Computed values

| crystal | symmetry | method | result |
|---|---|---|---|
| (0001) GaAl5O9 surface | P-3, No. 147 | the study of adsorption in HSE06 (starting from r2SCAN's structures) | F adsorption energy (HSE06) 1.30 eV |
| ordered Sc0.25Al0.75N | Pmn2_1, No. 31 | hybrid DFT (HSE06) | theoretical smallest direct gap 5.05 eV |
| Mg8Cd7Zn16SnTe32 | P-42m, No. 111 | HSEsol | net magnetic moment μ 0.00 μ_B/atom |
| (01-12) Li12Ge2S5 surface | R-3m, No. 166 | DFT (r2SCAN) | surface energy 0.49 J m-2 |